Formula & Symmetry & System & Theory & Result \\
\hline
Li3CuI4 & Amm2 & - & DFT (PBEsol) & transverse elastic wave velocity in the polycrystal 1.230 km/s; Debye temperature from elastic constants 132.7 K \\
tetragonal Zr$_{3}$Au$_{2}$In & P4/mmm & uniaxial [001] strain of -1% & DFT (r2SCAN) & V/N 20.3 Å3/atom \\
cubic Mn$_{4}$Rh$_{4}$Ir$_{3}$RuSi$_{4}$ & P-43m & - & SCAN+rVV10 & D(E) averaged from about 0.4 eV below to about 0.4 eV above E$_{F}$ 0.241 states/eV per atom; spin polarisation of the electronic states near the Fermi level 70.90 %; highest spin magnetic moment among all atomic sites 3.778 μ_B \\
cubic CsLi$_{3}$Ta$_{4}$O$_{12}$ & Im-3 & - & DFT (r2SCAN) & V/N 11.6 Å3/atom \\
orthorhombic Cs$_{3}$Na$_{6}$SbAs$_{2}$O$_{12}$ & I222 & applied [010]–[001] shear of +4.5% & PET-OMAD-S (machine-learned potential) & strain energy E$_{s}$ 1.659 meV atom⁻¹; shear stress τ 0.693 GPa \\
MgZrGa6 & Cm & - & DFT (PBEsol) & E$_{f}$ -0.29 eV atom⁻¹ \\
rhombohedral GeSnSTe & R3m & applied [11-20]–[0001] shear of +3.6% & hybrid DFT (HSE06) & theoretical energy band gap 0.55 eV \\
hexagonal Ti$_{3}$Co$_{3}$GeSi$_{2}$ & P-6 & uniaxial [0001] strain of +3% & DFT (PBEsol) & theoretical energy band gap 0.00 eV \\